DFT results

We ran LAK ΔSCF on r²SCAN geometries on an In atom (neighbours O at 2.07, 2.09, 2.19, 2.20 and 2.21 Å; nearest metal In at 3.23 Å; 2.36 Å from the defect) at an O vacancy (charge +2; the missing O was bonded to 1 In, 2 Ga and 1 Zn; nearest metals Ga at 2.3 Å, In at 2.4 Å, Ga at 2.5 Å, Ga at 2.8 Å and Zn at 2.9 Å) in a-InGaZnO4 (remark: not checked against measurements; a learned potential made the glass; without the cell's charged background, about 0.2 eV higher per unit of positive charge) and found that its In 3d XPS binding energy shift vs. the mean over In atoms in the defect-free film is 0.50 eV.
We ran LAK ΔSCF on r²SCAN geometries on an In atom (with a share of the trapped electrons; neighbours O at 2.14, 2.14, 2.16 and 2.45 Å; nearest metal In at 2.88 Å; 3.1 Å from the defect) at interstitial H (charge -1; as a hydroxyl; nearest metals In at 2.4 Å, In at 2.5 Å, In at 2.6 Å, In at 2.8 Å and In at 3.1 Å) in a-In2O3 (remark: not checked against measurements; a learned potential made the glass; the structure isn't a minimum in HSE06; metals trap two of the electrons, and in HSE06 such forms are almost never as stable as charge +1; includes a lasting rearrangement of the glass; without the cell's charged background, about 0.2 eV higher per unit of positive charge) and found that its In 3d XPS binding energy shift vs. the mean over In atoms in the defect-free film is 0.01 eV.